Simulation summary

According to PBE, an orthorhombic Hf2ZrC3(001) slab in No. 71 (9.8 Å thick layer) has an E_vac − EF of 3.43 eV.

According to SevenNet-0 (machine-learned potential), an orthorhombic ordered Cd0.5Hg0.5Te(110) slab in No. 26 (11.9 Å thick layer) has a surface energy of 0.11 J/m2.